Computed values

Within rev-vdW-DF2, a neutral interstitial carbon atom (C$_{\mathrm{i}}$) in monoclinic Ca$_3$MgPd$_8$ (Cm, monoclinic) (36-atom simulation cell, with respect to the elemental phases) (remark: doubtful: it includes the strain energy of another functional's geometry) is found to have an E$_{form}$ of 2.2 eV. Within HSE06, cadmium substituting for hafnium (Cd$_{\mathrm{Hf}}$) in orthorhombic HfCoSi (Pnma, orthorhombic) (substituted fraction x = 1/8) is found to have a density of electronic states g(E) within roughly 0.4 eV on either side of the Fermi level of 0.397 states/eV per atom. Within r2SCAN, aluminum substituting for niobium (Al$_{\mathrm{Nb}}$) (3-fold site) in hexagonal perovskite Ba$_5$Nb$_4$O$_{15}$ (substituted fraction x = 1/4) is found to have a lattice constant a of 5.731 Å, a unit-cell edge length c of 11.87 Å, a mean dopant–neighbour distance over the 3 closest atoms of 1.866 Å and a change in average atomic volume of -2.280 %. monoclinic Cs$_2$BaCd$_2$S$_4$ (C2/m, monoclinic) was studied in PET-OMat-S (machine-learned potential), where its modulus of rigidity (Hill average) equals 10.27 GPa, its E$_{VRH}$ equals 26.12 GPa, its highest phonon frequency at q = 0 for the cell used in the calculation equals 271.5 cm^-1, its VRH Poisson's ratio equals 0.272, its longitudinal sound speed in the polycrystalline material equals 2.807 km s⁻¹ and its transverse sound velocity v$_t$ of the polycrystalline aggregate equals 1.571 km s⁻¹.